{"formula": "Ga2STe2", "sg": "No. 44", "case": "(1 0 0)-oriented surface, 10.3 Å film", "xc": "PET-OMAD-S (machine-learned potential)", "surface energy σ [J/m2]": 0.4}
{"formula": "Pd2AuGa2", "sg": "P4/mbm", "case": "(100) surface, 3.6 Å film", "xc": "DFT (r2SCAN)", "surface energy σ [J/m2]": 1.2}
{"formula": "LiO (lithium peroxide)", "sg": "No. 62", "case": "(0 0 1)-oriented surface, 12.3 Å film", "xc": "r2SCAN+rVV10", "surface energy σ [J/m2]": 1.2}
{"formula": "Au-Cu compound Au3Cu", "sg": "No. 166", "case": "(10-10)-oriented surface, 8.2 Å film", "xc": "WC", "remark": "doubtful: it includes the strain energy of another functional's geometry", "surface energy σ [J/m2]": 1.5}
{"formula": "rubidium lead thallium bromide RbPbTlBr6", "sg": "No. 149", "case": "(11-20)-oriented surface, 3.8 Å film", "xc": "DFT (r2SCAN)", "surface energy σ [J/m2]": 0.1}
{"formula": "Au-Ag-Zn compound Au3Ag2Zn2", "sg": "No. 12", "case": "(0 0 1)-oriented surface, 12.6 Å film", "xc": "hybrid DFT (HSE06)", "remark": "doubtful: it includes the strain energy of another functional's geometry", "surface energy σ [J/m2]": 1.2}
{"formula": "PbTiO3 (lead titanate)", "sg": "No. 12", "case": "(0 1 0)-oriented surface, 7.6 Å film", "xc": "DFT (PBEsol)", "surface energy σ [J/m2]": 0.5}
{"formula": "La2PdO2", "sg": "I4/mmm", "case": "(100) surface, 7.9 Å film", "xc": "DFT (PBEsol)", "surface energy σ [J/m2]": 0.8}